1. perovskite-type CdHfO<sub>3</sub>, fully relaxed, space group R3c: r²SCAN+rVV10 (remark: not checked against measurements) mean bond length of Cd 2.302 Å, shortest bond of Cd 2.215 Å, effective coordination number of Cd 5.1, largest displacement of Cd from its ideal site 0.46 Å, mean bond length of Hf 2.083 Å, shortest bond of Hf 2.051 Å
2. perovskite-type CdZrO<sub>3</sub>, fully relaxed, space group R3c: r²SCAN+rVV10 (remark: not checked against measurements) mean bond length of Cd 2.306 Å, shortest bond of Cd 2.220 Å, effective coordination number of Cd 5.2, largest displacement of Cd from its ideal site 0.53 Å, mean bond length of Zr 2.101 Å, shortest bond of Zr 2.056 Å
3. 180° ferroelectric domain wall lying in the (11-20) plane of wurtzite CdS, armchair domain wall between opposite polarities, -3% biaxial strain transverse to the polar axis: r²SCAN+rVV10 mean bond length of Cd (inside a domain) 2.510 Å, mean bond length of Cd (at the wall) 2.508 Å, mean bond length of Cd (at the moving wall's transition state) 2.499 Å
4. CdTiO<sub>3</sub> ilmenite, fully relaxed, space group R-3: r²SCAN+rVV10 (remark: not checked against measurements; the ilmenite-type cell's phonons weren't tested) mean bond length of Cd 2.283 Å, effective coordination number of Cd 5.6, mean bond length of Ti 1.946 Å, effective coordination number of Ti 5.5